## Sr2ErTaO6 (space group P21/c)
r2SCAN results
remark: 4f levels left out
theoretical bandgap energy: 4.44 eV

## tetragonal Sr$_{3}$Ga$_{2}$O$_{6}$ (space group I4/mmm), start: r²SCAN
GW (G₀W₀@r2SCAN) results
theoretical bandgap energy: 3.43 eV

## tetragonal Hg$_{2}$Cd$_{2}$ZnTe$_{5}$ (space group I$\bar{4}$m2)
r2SCAN results
B$_{0}$: 42 GPa

## monoclinic ScNi$_{3}$As$_{2}$ (space group C2/m), nitrogen interstitial (N$_\text{i}$)
r2SCAN results
binding energy for single-N insertion: -0.74 eV
V(host + one N atom) − V(host): 10.7 Å3
total magnetic moment of the cell with one extra N atom relative to the pristine cell: 0.00 μ_B

## tetragonal Rh$_{2}$NbGa (space group I4/mmm)
r2SCAN results
cell volume per atom: 14.7 Å3/atom

## rhombohedral Na$_{3}$GdI$_{3}$Br$_{3}$ (space group R3)
r2SCAN+rVV10 results
cell volume per atom: 33.9 Å3/atom

## monoclinic CuNb$_{4}$Te$_{2}$Se$_{6}$(100) surface (space group C2/m)
r2SCAN+D4 results
E$_{surf}$: 0.13 J m-2

## monoclinic Ni$_{3}$Ir$_{2}$(112) surface (space group C2/m)
r2SCAN results
E$_{surf}$: 2.21 J m-2

## monoclinic HfZr$_{2}$C$_{2}$(10$\bar{1}$) surface (space group C2/c)
r2SCAN results
E$_{ads}$(H) from r2SCAN: -0.87 eV

## rhombohedral AlGeTe (space group R$\bar{3}$m)
vdW-DF-cx results
theoretical bandgap energy: 0.46 eV

## monoclinic La$_{2}$CuTe$_{4}$ (space group P2$_{1}$)
r2SCAN+rVV10 results
density: 6.62 g/cc
decomposition energy (negative if stable): 33 meV/atom
E$_{coh}$ per atom: 4.58 eV atom⁻¹
density of states at the Fermi level: 0.07 per eV per atom
lab value: Cu0.5LaTe2 (alloy, orthorhombic, Pbcm): density 6.84 g/cm³ (X-ray density)

## tetragonal Ba$_{2}$CuWO$_{6}$(001) surface (space group I4/mmm)
r2SCAN results
E$_{surf}$: 1.01 J m-2

## BiGaSe3 (space group Ama2)
G0W0 with spin-orbit coupling results
theoretical bandgap energy: 1.71 eV

## orthorhombic Ca$_{3}$Au$_{3}$In(021) surface (space group Cmcm)
r2SCAN results
workfunction: 2.85 eV

## orthorhombic Tl$_{2}$Cu$_{2}$SnS$_{4}$ (space group Ibam)
PBEsol results
B$_{0}$: 39 GPa

## rhombohedral Ca$_{4}$CdSe$_{5}$ (space group R3m)
r2SCAN+rVV10 results
theoretical bandgap energy: 2.04 eV